Computed values

r2SCAN gives SrPd₄P₃ (P4/mmm, no. 123) a bulk modulus B of 128 GPa.
r2SCAN gives double perovskite LiLa₂TaO₆ a bulk modulus B of 103 GPa.
r2SCAN gives HfCoGa5 (P4/mmm) a bulk modulus B of 122 GPa.
r2SCAN predicts that Lu₃AlO₆ (R3̄, no. 148) has a bulk modulus B of 177 GPa.
r2SCAN predicts that Hf₂CBi (P6₃/mmc, no. 194) has a bulk modulus B of 136 GPa.
r2SCAN predicts that europium molybdate (Eu₂Mo₃O₁₂) (C2/c, no. 15) has a bulk modulus B of 65 GPa.
r2SCAN+rVV10 gives ZnAlPSe (R3m) a bulk modulus B of 79 GPa.
r2SCAN gives tri-alpha-PbO2-type zinc tantalate a bulk modulus B of 165 GPa.
r2SCAN gives Ba₄Sn₁₁IrO₁₆ (P1, no. 1) a bulk modulus B of 41 GPa.
r2SCAN gives GaAl3O6 (P-1) a bulk modulus B of 199 GPa.
r2SCAN+rVV10 gives Rb₂Zr₃Te₆ (C2/m, no. 12) a bulk modulus B of 31 GPa.
r2SCAN gives Ca₁₁Zn(O₂)₆F₁₂ (P1, no. 1) a bulk modulus B of 92 GPa.